{"formula": "HZO", "sg": "#7", "case": "H–Y defect pair (Hᵢ–Y_Zr), N↑ − N↓ equivalent to 1 μB at q = +1 and 0 μB at q = 0, higher-lying local minimum at q = 0", "xc": "HSE06", "remark": "the same atoms are lower as another defect; such values missed their lab check", "energy of the effective phonon mode at charge +1, 1D configuration coordinate for the +1/0 transition [meV]": 28, "relaxation energy in charge state 0, from the equilibrium geometry of charge state +1 [eV]": 1.38, "HR factor, q = 0, starting at the q = +1 geometry": 38, "energy of the effective phonon mode at charge 0, 1D configuration coordinate for the +1/0 transition [meV]": 32, "0 K emission peak width (FWHM) for capture of a CBM electron by the +1 charge state [eV]": 0.59}
{"formula": "corundum (alumina)", "case": "H–Zn defect pair (Hᵢ–Zn_Al), total magnetic moment 1 μB for q = +1 and 0 μB for q = 0", "xc": "r2SCAN", "remark": "such values missed their lab check", "energy of the effective phonon mode at charge +1, 1D configuration coordinate for the +1/0 transition [meV]": 34, "relaxation energy in charge state 0, from the equilibrium geometry of charge state +1 [eV]": 0.76, "HR factor, q = 0, starting at the q = +1 geometry": 13, "energy of the effective phonon mode at charge 0, 1D configuration coordinate for the +1/0 transition [meV]": 40, "0 K emission peak width (FWHM) for capture of a CBM electron by the +1 charge state [eV]": 0.58}
{"formula": "tetragonal strontium titanate", "sg": "#140", "case": "Ti monovacancy (V_Ti), N↑ − N↓ equivalent to 0 μB at q = -2 and 1 μB at q = -3, higher-lying local minimum at q = -2", "xc": "HISS", "remark": "one charge is never the lowest (negative U); one vibration describes it poorly; depends on the cell's size; may include a distortion of the host itself; such values missed their lab check", "energy of the effective phonon mode at charge -2, 1D configuration coordinate for the -2/-3 transition [meV]": 66, "energy of the effective phonon mode at charge -3, 1D configuration coordinate for the -2/-3 transition [meV]": 27}
{"formula": "hexagonal lanthanum oxide", "case": "substitutional C impurity at the O site (C_O), N↑ − N↓ equivalent to 1 μB at q = +5 and 0 μB at q = +4, higher-lying local minimum at q = +5", "xc": "r2SCAN", "remark": "it has rearranged away from the named sites; one charge is never the lowest (negative U); an unsure charge correction; one charge would lose its carrier to a band; such values missed their lab check", "energy of the effective phonon mode at charge +5, 1D configuration coordinate for the +5/+4 transition [meV]": 24, "relaxation energy in charge state +4, from the equilibrium geometry of charge state +5 [eV]": 1.44, "HR factor, q = +4, starting at the q = +5 geometry": 40, "energy of the effective phonon mode at charge +4, 1D configuration coordinate for the +5/+4 transition [meV]": 32, "0 K emission peak width (FWHM) for capture of a CBM electron by the +5 charge state [eV]": 0.55}
{"formula": "monoclinic zirconia", "case": "substitutional La impurity at the Zr site (La_Zr), total magnetic moment 3 μB for q = +2 and 2 μB for q = +1", "xc": "DD-r²SCAN", "remark": "the same atoms are lower as another defect; such values missed their lab check", "energy of the effective phonon mode at charge +2, 1D configuration coordinate for the +2/+1 transition [meV]": 33, "relaxation energy in charge state +1, from the equilibrium geometry of charge state +2 [eV]": 1.36, "HR factor, q = +1, starting at the q = +2 geometry": 33, "energy of the effective phonon mode at charge +1, 1D configuration coordinate for the +2/+1 transition [meV]": 36, "0 K emission peak width (FWHM) for capture of a CBM electron by the +2 charge state [eV]": 0.58}
{"formula": "rutile GeO2", "sg": "P42/mnm", "case": "Al on Ge's site, net spin 1 μB at charge 0 and 0 μB at charge -1", "xc": "DD-r²SCAN", "remark": "such values missed their lab check", "energy of the effective phonon mode at charge 0, 1D configuration coordinate for the 0/-1 transition [meV]": 40, "relaxation energy in charge state -1, from the equilibrium geometry of charge state 0 [eV]": 1.51, "HR factor, q = -1, starting at the q = 0 geometry": 30, "energy of the effective phonon mode at charge -1, 1D configuration coordinate for the 0/-1 transition [meV]": 45, "0 K emission peak width (FWHM) for capture of a CBM electron by the 0 charge state [eV]": 0.66}